Calculated properties

At the transition-state theory on r²SCAN+rVV10 level, the reaction O-H* + Ru(EtCp)2 → O-Ru(EtCp)* + EtCpH (Ru(EtCp)2 = bis(ethylcyclopentadienyl)ruthenium) at a full inhibitor layer of 1,3-diisopropylimidazol-2-ylidene (bound by IiPr + H* → C9H17N2*; 0.7 per nm²) on non-crystalline SiO₂ with 4.1 surface OH groups per square nanometer (at a gas pressure of 10 Pa, in a 1.45 nm² simulation cell) (remark: not checked against measurements; one patch of a glass that a learned potential made; the product can fall back, so it assumes a further step that takes 1 s; the slab has a lower form; with estimated vibrations) shows a common logarithm of the net per-site reaction rate in s⁻¹ at 150 °C, competition from other reactions ignored of -16.4, a common logarithm of the net per-site reaction rate in s⁻¹ at 250 °C, competition from other reactions ignored of -16.0 and a common logarithm of the net per-site reaction rate in s⁻¹ at 350 °C, competition from other reactions ignored of -14.6.